Simulation summary

According to DFT-r2SCAN, Ba3Mg4Si4 in Immm has a G of 34 GPa and an E of 83 GPa.
At the DFT-r2SCAN level, tetragonal GaEu<sub>3</sub>O in I4/mcm shows a G of 28 GPa and an E of 71 GPa.
At the DFT-r2SCAN level, orthorhombic MgSi<sub>2</sub>O<sub>5</sub> in Pbam shows a G of 72 GPa and an E of 180 GPa.
At the DFT-r2SCAN level, RbHf3N4 in R-3m shows a G of 100 GPa and an E of 249 GPa.